Simulation summary

Mg$_3$SbAs (Cmme) / DFT (r2SCAN) (remark: doubtful: the cell and its end members may not have kept one structure) / energy relative to the composition-weighted average of Mg$_3$As$_2$ and Mg$_3$Sb$_2$ in their Pn-3m forms 7.648 meV per atom